Simulation summary

At the RPBE level, Ti substituting for Cu at the (211) twin boundary in θ-CuAl2 (one solute atom per 0.74 nm²) (remark: not checked against measurements; a lower, rearranged form isn't counted) shows a min E_seg vs. substitutional solute in bulk CuAl2 (E_seg < 0: segregation favored) of -0.62 eV.